1. Pt₇In (Fm-3m), silver-on-indium substitution (Ag(In)), site fraction 1/4: r2SCAN+SOC density of states within about 0.4 eV of the Fermi level 0.957 states/eV per atom
2. Ag₄Zn (C2/m): r2SCAN density of states within about 0.2 eV of the Fermi level 0.258 states/eV per atom
3. Ti₆Bi₂N, (0001) surface slab, thickness ≈ 14 Å, indices referred to the ordered cell, As substituted for the outermost Bi: r2SCAN spin polarisation near the Fermi level 10.36 %, largest spin moment on one atom 0.987 μB
4. CoPTe (Pca2₁), (010) face, d_slab = 11.6 Å: PBEsol surface energy 0.82 J/m2